Simulation summary

| Formula | Space group | System | Functional | Remark | Result |
|---|---|---|---|---|---|
| Ge2HfTa2Zr | I4mm | +1% uniaxial strain along [110] | PBEsol | - | density of states within about 0.2 eV of the Fermi level 0.463 states/eV per atom; energy relative to the unstrained cell 1.890 meV/atom; uniaxial stress, positive in tension 3.183 GPa |
| tetragonal iron disilicide | - | +1% uniaxial strain along [001] | r²SCAN | - | density of states within about 0.2 eV of the Fermi level 0.382 states/eV per atom; mean Fermi velocity 2.638 10⁵ m/s; energy relative to the unstrained cell 1.678 meV/atom; uniaxial stress, positive in tension 4.365 GPa |
| Cd2Se3Te2Zn3 | R3m | +1% biaxial strain in the (11-20) plane, other dimensions held | r²SCAN | without LO-TO splitting | highest zone-center phonon 224 cm-1 |
| CdSe3TeZn3 | Pmm2 | +2.4% uniaxial strain along [010] | PBEsol | - | theoretical smallest direct gap 0.736 eV |
| BaMgPd2Zn2 | P-3m1 | -0.5% biaxial strain in the (11-20) plane | WC | - | volume 20.8 Å³/atom |
| LaNb2Ru3 | P4/mmm | - | r2SCAN+SOC | - | density of states within about 0.2 eV of the Fermi level 0.612 states/eV per atom |
| ordered MgSb1.25As0.75 | P1 | - | r²SCAN | - | volume 32.3 Å³/atom |
| Nb2Ta3Zn | P4/mmm | - | r²SCAN | - | density of states within about 0.2 eV of the Fermi level 0.916 states/eV per atom; Drude plasma energy (mean over directions) 5.450 eV; Drude plasma energy (in the basal plane) 6.155 eV; Drude plasma energy (along c) 3.652 eV; resistivity times mean free path, ρλ (mean over directions) 8.060 10⁻¹⁶ Ω m²; resistivity times mean free path, ρλ (in the basal plane) 6.338 10⁻¹⁶ Ω m² |
| BrH4INa2O2 | Pmm2 | - | PBEsol | - | elastic Debye temperature 213.7 K |
| pyrite-type magnesium peroxide | - | -1.5% biaxial strain in the (001) plane | PBEsol | - | energy relative to the unstrained cell 4.361 meV/atom; mean in-plane stress, positive in tension -4.642 GPa |
| Ba3Sr | Pm-3m | - | PBEsol | - | lattice constant a 6.124 Å; density 3.612 g/cm³; mean distance to the nearest neighbour 4.330 Å |
| As4BiGa5 | Imm2 | - | PBEsol0 | - | theoretical smallest direct gap 0.619 eV |
| half-Heusler MgPtSn | - | - | HSE12 | - | density of states within about 0.2 eV of the Fermi level 0.346 states/eV per atom; mean Fermi velocity 12.02 10⁵ m/s; shear modulus (Hill average) 34.47 GPa; Young's modulus (Hill average) 92.97 GPa; elastic constant C11 146.3 GPa; elastic constant C12 80.25 GPa |
| Ga2Al2P3Sb | Cm | - | HSE06 | - | theoretical band gap 1.40 eV |
| AlAsHNa | P6_3mc | +1% uniaxial strain along [11-20] | GW (G0W0@r2SCAN) | - | theoretical smallest direct gap 3.793 eV |
| Cd6Se3TeS2 | P31m | - | HSE06 | - | density 5.317 g/cm³; mean distance to the nearest neighbour 2.615 Å; lattice constant a 7.505 Å; lattice constant c 7.064 Å; mean distance from Te to its 4 nearest neighbours 2.829 Å; mean distance from S to its 4 nearest neighbours 2.560 Å |